ZrF2(OH)3(H2O)⁻ (aq), octahedral coordination, spin singlet / ωB97M-V/SMD//B3LYP-D4 with no outer waters / Zr charge in Knizia's intrinsic atomic orbital scheme: 1.74 e / mean partial charge per fluorine ligand in the intrinsic atomic orbital basis: -0.65 e / average IAO charge per hydroxide ligand: -0.53 e / IAO charge on the water ligand: 0.14 e / most positive H atomic charge (IAO): 0.430 e
aqueous [Zr(H2PO2)(OH)3(H2O)2], distorted octahedral, singlet, ligand bound by 1 O; ligand, in any protonation state: hypophosphite / ωB97M-V/SMD//B3LYP-D4 with no outer waters / Zr charge in Knizia's intrinsic atomic orbital scheme: 1.71 e / IAO-derived net charge of bound H2PO2: -0.58 e / average IAO charge per hydroxide ligand: -0.46 e / mean IAO partial charge on the H₂O ligands: 0.13 e / most positive H atomic charge (IAO): 0.436 e
aqueous [Zr(C2O4)(H2O)6]²⁺, dodecahedral, singlet, ligand bound by 2 carboxyl O; ligand, in any protonation state: oxalate / ωB97M-V/SMD//B3LYP-D4 with no outer waters / Zr charge in Knizia's intrinsic atomic orbital scheme: 1.85 e / intrinsic atomic orbital charge on the oxalate ligand: -1.23 e / mean IAO partial charge on the H₂O ligands: 0.23 e / most positive H atomic charge (IAO): 0.452 e
ZrF3(OH)2(H2O)⁻ (aq), octahedral coordination, spin singlet / ωB97M-V/SMD//B3LYP-D4 with no outer waters / Zr charge in Knizia's intrinsic atomic orbital scheme: 1.79 e / mean partial charge per fluorine ligand in the intrinsic atomic orbital basis: -0.63 e / IAO charge on the water ligand: 0.15 e / average IAO charge per hydroxide ligand: -0.52 e / most positive H atomic charge (IAO): 0.433 e